{"compound": "amorphous Al2O3 with 7.2 OH per nm²", "system": "N atom (in C16H41N4Ta; bonded to 2 C and Ta) of reacted Ta(NtBu)(NEt2)3 (turned into C16H41N4Ta (with H2 from the slab, on O)), coverage 0.45 per nm²", "method": "HSE06 ΔSCF on r2SCAN+rVV10 geometries", "remark": "not checked against measurements; one small patch, and a learned potential made the glass; the surface is metastable, as it has a lower form; other products may be lower", "core-level N 1s binding-energy shift (relative to N bonded to 2 C and Ta in gaseous Ta(NtBu)(NEt2)3) [eV]": 0.76}